DFT results

| crystal | symmetry | case | functional | remark | result |
|---|---|---|---|---|---|
| hexagonal BiTeI | #186 | substitutional selenium on the iodine site, sublattice concentration 1/8 | r2SCAN+D3(BJ) | doubtful: the moment doesn't fit the electron count, so bands are partly filled on this k-mesh | total spin magnetic moment of the cell 0.891 μ_B; highest spin magnetic moment among all atomic sites 0.212 μ_B |
| monoclinic ordered Si0.25Ge0.75O2 | #5 | substitutional boron on the silicon site, sublattice concentration 1/4 | DFT (r2SCAN) | - | total spin magnetic moment of the cell 1 μ_B; highest spin magnetic moment among all atomic sites 0.236 μ_B |
| tetragonal KCuO | #139 | neutral copper vacancy, calculated in a cell of 36 atoms | DFT-PBEsol | - | total spin magnetic moment of the cell 0.998 μ_B; highest spin magnetic moment among all atomic sites 0.169 μ_B |
| β-GaS | - | substitutional mercury on the gallium site, x_Hg = 6.25% | r2SCAN+D3(BJ) | doubtful: the moment doesn't fit the electron count, so bands are partly filled on this k-mesh | total spin magnetic moment of the cell 0.559 μ_B; highest spin magnetic moment among all atomic sites 0.036 μ_B |
| orthorhombic ordered Hf0.25Zr0.5Ti0.25O2 | #35 | neutral oxygen vacancy (site 2 of 4), calculated in a cell of 24 atoms | DFT-PBE | doubtful: the moment doesn't fit the electron count, so bands are partly filled on this k-mesh | total spin magnetic moment of the cell 0.513 μ_B; highest spin magnetic moment among all atomic sites 0.191 μ_B |
| In2Ga2Se3Te | P3m1 | Sb substituting for Te, 1 in 4 | DFT (LDA) | doubtful | total spin magnetic moment of the cell 0.001 μ_B; highest spin magnetic moment among all atomic sites 0.000 μ_B |
| O3-type NaCrS2 | #166 | neutral sulfur vacancy, calculated in a cell of 28 atoms | DFT (LDA) | - | total spin magnetic moment of the cell 21 μ_B; highest spin magnetic moment among all atomic sites 2.911 μ_B |
| triclinic Al3InGa2N6 | #1 | neutral nitrogen vacancy (site 4 of 6), calculated in a cell of 36 atoms | DFT (r2SCAN) | doubtful | total spin magnetic moment of the cell 1 μ_B |
| HfZr3O8 | P-4m2 | Ta substituting for Zr (site 2 of 2), 8.33% Ta | DFT-PBE | doubtful: the moment doesn't fit the electron count, so bands are partly filled on this k-mesh | total spin magnetic moment of the cell 0.776 μ_B; highest spin magnetic moment among all atomic sites 0.524 μ_B |
| alpha-BeI2 | Ibam | B substituting for Be, 10% B | hybrid DFT (HSE06) | doubtful | total spin magnetic moment of the cell 1 μ_B |
| hexagonal LaH2F | #191 | substitutional oxygen on the hydrogen site, x_O = 6.25% | PBE+D3 | doubtful: the moment doesn't fit the electron count, so bands are partly filled on this k-mesh | total spin magnetic moment of the cell 0.556 μ_B; highest spin magnetic moment among all atomic sites 0.129 μ_B |
| GaAlO3 | R3c | Ge substituting for Ga, 1 in 8 | mBJ | - | total spin magnetic moment of the cell 1 μ_B; highest spin magnetic moment among all atomic sites 0.392 μ_B |
| monoclinic ordered AlAs0.75Sb0.25 | #8 | neutral aluminum vacancy (site 2 of 4), +1.2% biaxial strain in the (10-10) plane of the ordered structure, 32-atom supercell | DFT-PBE | doubtful | total spin magnetic moment of the cell 0.999 μ_B |
| orthorhombic MnSO4 | #63 | neutral manganese vacancy, calculated in a cell of 36 atoms | DFT-PBE | - | total spin magnetic moment of the cell 23 μ_B; highest spin magnetic moment among all atomic sites 4.426 μ_B |
| rhombohedral ordered MgSn0.5Ge0.5O3 | #146 | neutral tin vacancy, calculated in a cell of 40 atoms | DFT-PBEsol | - | total spin magnetic moment of the cell 4 μ_B; highest spin magnetic moment among all atomic sites 0.513 μ_B |
| MoWCo4 | F-43m | Mn substituting for Co, 6.25% Mn | DFT-PBEsol | doubtful | total spin magnetic moment of the cell 8.162 μ_B |
| MnO | R-3m | neutral Mn vacancy, 28-atom cell | DFT (r2SCAN) | - | total spin magnetic moment of the cell 3 μ_B; highest spin magnetic moment among all atomic sites 4.443 μ_B |
| Bi2InSbTe6 | - | neutral bismuth vacancy (site 1 of 2) in a sheet, calculated in a cell of 20 atoms | DFT (LDA) | doubtful | total spin magnetic moment of the cell 0.000 μ_B; highest spin magnetic moment among all atomic sites 0.000 μ_B |
| zinc-blende MgSe | F-43m | In substituting for Mg, 1 in 27 | DFT (r2SCAN) | doubtful: the moment doesn't fit the electron count, so bands are partly filled on this k-mesh | total spin magnetic moment of the cell 0.748 μ_B; highest spin magnetic moment among all atomic sites 0.201 μ_B |
| monoclinic CdBiS2Br | #12 | substitutional antimony on the sulfur site (4-fold site), sublattice concentration 1/12 | HSE03 | - | total spin magnetic moment of the cell 1 μ_B; highest spin magnetic moment among all atomic sites 0.239 μ_B |
| InSb | - | substitutional hafnium on the indium site, sublattice concentration 1/16 | DFT (r2SCAN) | - | total spin magnetic moment of the cell 0.928 μ_B; highest spin magnetic moment among all atomic sites 0.436 μ_B |
| diamond (C) | - | substitutional phosphorus impurity, sublattice concentration 1/54 | DFT (r2SCAN) | doubtful | total spin magnetic moment of the cell 0.267 μ_B; highest spin magnetic moment among all atomic sites 0.022 μ_B |
| H4FeO2Cl2 | C2/m | neutral O vacancy, 36-atom cell | DFT (LDA) | - | total spin magnetic moment of the cell 16 μ_B; highest spin magnetic moment among all atomic sites 3.458 μ_B |
| wurtzite MgO | - | substitutional nitrogen on the oxygen site, x_N = 6.25% | PBEsol+D3(BJ) | - | total spin magnetic moment of the cell 0.999 μ_B; highest spin magnetic moment among all atomic sites 0.497 μ_B |
| hexagonal SrTiO3 | #194 | neutral oxygen vacancy (6-fold site), calculated in a cell of 30 atoms | DFT-PBEsol | doubtful | total spin magnetic moment of the cell 0.444 μ_B; highest spin magnetic moment among all atomic sites 0.034 μ_B |
| monoclinic ordered Sn0.25Ge0.25Si0.5O2 | #6 | substitutional tantalum on the tin site, sublattice concentration 1/4 | DFT-PBEsol | doubtful: the moment doesn't fit the electron count, so bands are partly filled on this k-mesh | total spin magnetic moment of the cell 0.888 μ_B; highest spin magnetic moment among all atomic sites 0.498 μ_B |
| 1T-HfS2 | #164 | neutral hydrogen in an interstitial position, calculated in a cell of 27 atoms | PBE+rVV10L | doubtful | total spin magnetic moment of the cell 0.350 μ_B; highest spin magnetic moment among all atomic sites 0.027 μ_B |
| orthorhombic ordered In0.5Ga0.5P0.75As0.25 | #25 | neutral arsenic vacancy, calculated in a cell of 32 atoms | DFT-PBEsol | doubtful: the moment doesn't fit the electron count, so bands are partly filled on this k-mesh | total spin magnetic moment of the cell 0.720 μ_B; highest spin magnetic moment among all atomic sites 0.072 μ_B |
| β-Bi2Ti4O11 | - | substitutional silicon on the bismuth site, sublattice concentration 1/4 | DFT (r2SCAN) | - | total spin magnetic moment of the cell 1 μ_B; highest spin magnetic moment among all atomic sites 0.111 μ_B |
| trigonal ZrSn4S10 | #164 | neutral interstitial tin, calculated in a cell of 45 atoms | DFT (LDA) | doubtful | total spin magnetic moment of the cell 0.000 μ_B |
| Zn2PBr | R3m | neutral Zn vacancy (3-fold site), 28-atom cell | PBE+D3 | doubtful | total spin magnetic moment of the cell 0.110 μ_B; highest spin magnetic moment among all atomic sites 0.023 μ_B |
| orthorhombic ordered Ga0.5Al0.5As | #26 | neutral aluminum vacancy, calculated in a cell of 32 atoms | DFT (LDA) | doubtful | total spin magnetic moment of the cell 0.007 μ_B; highest spin magnetic moment among all atomic sites 0.000 μ_B |